Formula	Symmetry	Method	Result
CaPtZn4	F-43m	r2SCAN + spin-orbit coupling	VB spin splitting 19 meV; CB spin splitting 0.00 meV; conduction-band spin-splitting constant α 0.15 eV Å
eta-Nb$_{3}$Ni$_{2}$Si	-	r2SCAN meta-GGA	L* value 79; a* 1; CIELAB b* 0.00; CIELAB chroma C* 1
Hf$_{7}$SiO$_{16}$	P1, No. 1	r2SCAN meta-GGA	m$_{h}$ at 15° to the (001) plane normal 4.3 m_e; hole mass 16° off [110] 9.1 m_e; hole mass 6° off [1$\bar{1}$0] 18 m_e
Ca$_{2}$HgBr$_{6}$	C2/m, No. 12	r2SCAN+rVV10 shifted to the HSE06 gap	long-wavelength limit of the optical refractive index n$_{∞}$ 1.93; optical permittivity ε$_{opt}$ 3.71; n(589 nm) 1.99; optical birefringence (λ → ∞) 0.037; Δn at 589 nm 0.037; Abbe's number 18
Pd$_{3}$Pt$_{4}$Sn	Pmma, No. 51	r2SCAN meta-GGA	spectral reflectance R(λ) at 450 nm 57 %; spectral reflectance R(λ) at 550 nm 64 %; spectral reflectance R(λ) at 633 nm 67 %; spectral reflectance R(λ) at 650 nm 67 %
LaNi$_{3}$Ge$_{2}$	P6$_{3}$/mmc, No. 194	r2SCAN meta-GGA	Bader volume averaged over La sites 22.3 Å3; Bader volume averaged over Ni sites 13.1 Å3; Bader volume averaged over Ge sites 17.7 Å3
CaAg$_{2}$SbS$_{4}$	I$\bar{4}$m2, No. 119	r2SCAN meta-GGA	L* value 61; a* 1; CIELAB b* -6; CIELAB chroma C* 7
RbAgTe	P6$_{3}$/mmc, No. 194	r2SCAN + spin-orbit coupling	r2SCAN band gap with spin-orbit coupling 0.81 eV